Within HSE06 hybrid DFT, a substitutional C impurity at the O site neighboring a substitutional C impurity at the O site (CO–CO) in β-gallia (C2/m) (charge -1, spin 1/2, on the O site with 3 Ga at a mean 1.87 Å and the O site with 3 Ga at a mean 1.87 Å, about C2h symmetry, nucleus: Ga with 3 O at 1.85 to 1.87 Å and 1 C at 1.99 Å, 1.99 Å from the atom with the most spin, mean of 4 alike) (remark: the isotropic part lacks core polarization) is found to have a gallium-69 hyperfine parameter along the principal axis of weakest coupling of 503 MHz, a middle principal value of A(⁶⁹Ga) by magnitude of 504 MHz and a ⁶⁹Ga A-tensor eigenvalue of largest magnitude of 591 MHz.

Within scalar-relativistic MP2, a neutral Mn atom interacting with a neutral Ge atom in vacuum (lowest electronic state found, relative to the separate atoms) (remark: not checked against measurements) is found to have a pair interaction energy at an interatomic distance of 0.9 Å of 160.3 eV, a pair interaction energy at an interatomic distance of 1 Å of 99.42 eV, a pair interaction energy at an interatomic distance of 1.2 Å of 39.53 eV, a pair interaction energy at an interatomic distance of 1.3 Å of 25.06 eV, a pair interaction energy at an interatomic distance of 1.5 Å of 11.32 eV and a pair interaction energy at an interatomic distance of 1.6 Å of 7.492 eV.

Within HSE06 hybrid DFT, a Se substitutional (SeSi) in elemental silicon (Si) (net spin 1 μB at charge +1 and 0 μB at charge 0) is found to have a (0/+) charge transition level above the VBM of 0.90 eV and a (0/+) charge transition level below the CBM of 0.24 eV. Experimentally, Si (Fd-3m) has a defect level below the conduction band of 300 meV (for Se, donor, thermal ionisation energy) and a defect level below the conduction band of 306.7 meV, or 0.3067 eV (for Se, donor, optical ionisation energy).

A random O atom in low-density a-InGaZnO4 model with ρ = 5.53 g·cm⁻³ (defect-free) was studied in LAK with a full core hole on r2SCAN geometries (remark: such values missed their lab check; a learned potential made the glass), where its O K-edge XANES onset at 0.25 Mb (mean of the 3 sites with 2 In and 2 Zn nearest neighbours, broadened by 1 eV, energy scale aligned to the measured ZnO peak) equals 531.53 eV, its site-averaged O K-edge XANES onset energy (8 sites with 1 In, 1 Ga, and 1 Zn nearest neighbors, 0.25 Mb cross-section criterion, 1 eV broadening, energy scale aligned with the measured ZnO peak) equals 531.66 eV, its site-averaged O K-edge XANES onset energy (3 sites with 1 In, 1 Ga, and 2 Zn nearest neighbors, 0.25 Mb cross-section criterion, 1 eV broadening, energy scale aligned with the measured ZnO peak) equals 532.33 eV, its center of gravity of the O K-edge absorption from 528 to 548 eV (mean of 32 sites, 1 eV broadening, energy scale calibrated to the measured ZnO peak) equals 538.48 eV, its lowest O K-edge XAS centroid among 32 sites (528–548 eV window, 1 eV broadening, aligned to the experimental peak of ZnO) equals 538.07 eV and its max E_centroid across 32 sites for O K-edge XAS (528–548 eV, 1 eV broadening, calibrated on the measured ZnO peak) equals 538.79 eV.

A substitutional Ge impurity at the Ti site (GeTi) in anatase (titania) was studied in DD-RSH-CAM (remark: the carriers may be the host's own; a charge may not be stable), where its maximum stable charge state equals 2 e.

Within r2SCAN meta-GGA, RhAl (CsCl prototype), Σ3 (111)[1-10] symmetric tilt grain boundary, Rh on Al site (one antisite atom per 0.61 nm²) (remark: not checked against measurements; the fracture surfaces are metastable) is found to have a Rice-Wang embrittlement energy per antisite atom, negative if embrittling, antisite atom at the most stable site of either fracture surface of -0.61 eV, a change in work of separation normalised per unit area, antisite at its most stable site on either fracture surface of -0.16 J/m2 and a ΔE_seg^s, bulk RhAl substitutional site → most stable site on either fracture surface, antisite atom (negative if segregation is favored) of -1.11 eV.

Within HSE06 ΔSCF on r2SCAN+rVV10 geometries, a C atom (in C12H30HfN3; bonded to 2 H, N and C; one of 5 alike) of the adsorbed product of the step O-H* + Hf(NEt2)4 → O-Hf(NEt2)3* + HNEt2 on hydroxylated monoclinic HfO2(-111) surface (2.3 terminal OH/nm², 2.3 bridging OH/nm²) (coverage 0.76 per nm²) (remark: not checked against measurements; the product may have lower forms) is found to have a core-level C 1s binding-energy shift (relative to C bonded to 2 H, N and C in gaseous Hf(NEt2)4) of -0.05 eV.

(2,4-dimethylpentadienyl)(ethylcyclopentadienyl)ruthenium adsorbed on a-Al2O3 slab with 7.2 surface OH per nm² (1.11 nm² cell, gas at 10 Pa) was studied in transition-state theory on HSE06-D3(BJ)//r2SCAN+rVV10 (remark: not checked against measurements; one patch of a glass that a learned potential made; the slab has a lower form), where its log10 θeq of the intact molecule at 250 °C, neglecting reactions equals -2.1.

Within r2SCAN meta-GGA, Ar trapped at a vacancy of Cu in CuAl2 (I4/mcm) (Ar next to 11 Al and 3 Cu, one Al atom moved from its own site to a site of Cu) (remark: not checked against measurements; the small cell strains the interstitial, raising its energy) is found to have a vacancy trapping energy of interstitial argon neglecting zero-point energy (positive when trapping is favorable) of 1.70 eV and a binding energy Eb between the vacancy and the Ar interstitial (zero-point vibrations included, positive if binding is favourable) of 1.69 eV.

Within ωB97M(2) with measured sublimation enthalpies, the reaction 4 MoOCl3(g) → Mo(s) + 3 MoCl4(g) + 2 O2(g) (remark: the same calculation in ωB97M-V missed its lab check) is found to have a reaction enthalpy at 298 K of 9.72 eV.

Within PBE0-D3(BJ)/SMD//B3LYP-D4, HF-mediated Si–O bond breaking with H3O⁺ participation in the oxidized-SiGe model compound SiF3-OGe(OH)3 in water (3 further explicit waters, etchant at 1 mol/L, its parts already together, associative path) (remark: this method missed its lab check) is found to have a Gibbs free energy of the reactant complex relative to the separated reactants at 25 °C of 18.6 kJ mol⁻¹, a G(TS1) − G(separated reactants) for Si–F bond formation with H transfer at 25 °C of 38.7 kJ mol⁻¹, a relative Gibbs energy of intermediate 1 (adduct, 25 °C, separated reactants = 0) of 14.8 kJ mol⁻¹, a Gibbs energy at 25 °C of the second transition state, where the silicon–oxygen bond forms, referenced to infinitely separated reactants of 39.4 kJ mol⁻¹, a ΔG of the second intermediate vs. separated reactants (adduct, 25 °C) of 39.8 kJ mol⁻¹ and a ΔG(separated reactants → adduct IM3) at 25 °C of 27.0 kJ mol⁻¹.

a free-standing (001) film of 2 cation layers cut from monoclinic (P21/c) ZrO2 (with 2 × (O replaced by 2 F) on each face per 27 Å² cell) was studied in r2SCAN+rVV10 (remark: not checked against measurements), where its in-plane surface stress τ in the direction of the 5.13 Å cell vector (positive in tension) equals -0.08 N/m, its surface stress perpendicular to the 5.13 Å cell edge (tensile positive) equals -0.51 N/m and its surface shear stress magnitude along the 5.13 Å cell vector equals 1.17 N/m.

The etch step *Al + *OH + HF(g) → *Al-F + H2O(g) (HF turning OH into H2O) on AlN(10-10), with one OH on each top Al and one H on each top N (0.93 nm² cell) was studied in r2SCAN+rVV10 (remark: the surface is metastable, as it has a lower form), where its barrier ZPE correction (referenced to the adsorbed initial state) equals -0.04 eV, its zero-point energy difference, transition state minus isolated reactants equals 0.06 eV, its zero-point energy correction to the adsorption energy prior to reaction equals 0.1 eV and its ΔE_ZPE (separated reactants → separated products) equals 0.01 eV.

Within HSE06 on r2SCAN+rVV10 geometries, SnS-structured monolayer GeSe (at +2% biaxial strain, in a form with no polar shift, on the polar form's lattice) (remark: not checked against measurements) is found to have a relative energy (polar phase set to zero) of 611.06 meV per 4-atom cell.

Within rev-vdW-DF2, Rh(C2H5)Cl2* + H* -> RhCl2* + C2H6* on Rh (111) is found to have a breaking Rh-C bond distance at the TS of 2.16 Å, a d(C–H) at the transition state for the incipient bond of 1.63 Å, a transition-state imaginary-mode wavenumber with immobile slab atoms, sign dropped of 775 1/cm, a Bader charge on the adsorbate in the transition state (net) of -0.37 e and a ΔZPE‡ (forward) of 0.04 eV.

Within transition-state theory on optB88-vdW//r2SCAN+rVV10, the reaction C6H15O3Si* + H2O → Si(nPr)(OMe)3 + OH* at a full inhibitor layer of trimethoxy(propyl)silane (bound by Si(nPr)(OMe)3 → SiC6H15O3* + ½ H2; 1.9 per nm²) on clean Ru(0001) surface (1.57 nm² cell, gas at 10 Pa) (remark: r2SCAN+rVV10 missed its lab check on layers' densities and losses; the loss may only thin the layer) is found to have a log10(net TOF / s⁻¹) at 150 °C, without competing reactions of -7.3, a log10(net TOF / s⁻¹) at 250 °C, without competing reactions of -5.9, a log10(net TOF / s⁻¹) at 350 °C, without competing reactions of -4.9 and a log10(net TOF / s⁻¹) at 450 °C, without competing reactions of -4.1.

Within r2SCAN+rVV10 with HSE06 band edges, a substitutional Ir impurity at the In site (IrIn) in indium(III) arsenide (InAs) (remark: a further charge may be stable; this method missed its lab check) is found to have a minimum stable charge q_min of 0.00 e.

The reaction 1/2 I2(g) → I(surface) on Pt(111) surface carrying 3.7 adsorbed iodine atoms per nm², with no termination before adsorption (0.80 nm² cell) was studied in r2SCAN+rVV10 (remark: this method missed its lab check; r2SCAN+rVV10's magnetism here may be an artefact), where its ΔEr averaged over coverage from 0 to this value equals -1.93 eV and its avg. reaction energy, initial coverage 1.2 nm⁻², final coverage as stated equals -1.86 eV.

Within rev-vdW-DF2, the CsCl-type NiAl(110) / one sheet of 2H-TaS2 / CsCl-type NiAl(110) junction (listed from the bottom up, matched at 4:5:4 surface cells, strained by up to 1.4%, each crystal's close-packed rows turned from the last one's by 25° then 25°, taking the sheet's zigzag rows) (remark: the same calculation in r2SCAN missed its lab check; an idealized interface) is found to have a work of adhesion (between the 2H-TaS2 and the upper NiAl) of 1.23 J/m².

the gas-phase reaction CuCl(PH3) → CuCl + PH3 was studied in r2SCAN-D4//PBE0-D3(BJ) (remark: this method missed its lab check), where its DH_298 (bond dissociation enthalpy) equals 198.8 kJ mol⁻¹.

The initial uptake of tricarbonyl(trimethylenemethane)ruthenium after the inhibitor trichloro(propyl)silane (100 Pa; a layer with a one-molecule gap in each cell wherever it stays) on pristine TiN(100) compared to amorphous Si3N4 bearing NH2 (4.3 nm⁻²) and NH (4.3 nm⁻²) (precursor at 10 Pa) was studied in transition-state theory on rev-vdW-DF2//r2SCAN+rVV10 (no better than guessing on published processes) (remark: this method missed its lab check on sticking probabilities; first steps on ideal surfaces, not a film's selectivity; one patch of a glass that a learned potential made; the limits are for a further step that takes 1 s or no time; the slab has a lower form; this approach missed its lab check on selectivity; uptake on Si3N4 is rough; uptake on TiN(100) is rough), where its lower bound on log₁₀(r_TiN(100)/r_Si3N4) at 150 °C equals 10.0, its lower bound on log₁₀(r_TiN(100)/r_Si3N4) at 250 °C equals 5.6, its lower bound on log₁₀(r_TiN(100)/r_Si3N4) at 350 °C equals 2.6, its upper limit of log10 of the uptake rate on TiN(100) over that on Si3N4 at 150 °C equals 18.4, its upper limit of log10 of the uptake rate on TiN(100) over that on Si3N4 at 250 °C equals 14.4 and its upper limit of log10 of the uptake rate on TiN(100) over that on Si3N4 at 350 °C equals 11.8.

H2_ads + Cl_ads -> HCl_ads + H_ads on t-WSi2(112) (Si-terminated) was studied in optB88-vdW//rev-vdW-DF2 (remark: the same calculation in rev-vdW-DF2 missed its lab check), where its energy barrier measured from the isolated adsorbed reactants equals 1.27 eV.

The etch step *W + *F → WF(g) (the W is an adatom, and takes F from the terrace) on (110) surface of tungsten carrying 0.9 F per nm² on the terrace (1.13 nm² cell) was studied in RPBE//r2SCAN+rVV10 (remark: not checked against measurements; the open-shell product is less sure), where its reaction energy including product desorption equals 5.63 eV and its product desorption energy from the most stable adsorption geometry found equals 6.53 eV.

an O vacancy near the interface of amorphous HfO2 on monolayer MoS2 (5.2 Å into the amorphous HfO2 from interface 1, at a site bonded to 4 Hf) was studied in HSE06+D3(BJ) (remark: one site in one model), where its net magnetic moment (spin only) in charge state +1 equals 1 μB, its shortest distance between Hf atoms on opposite sides of the vacancy, charge state +1 equals 3.34 Å and its highest Hirshfeld atomic spin density, on Hf, q = +1 equals 0.24 μB.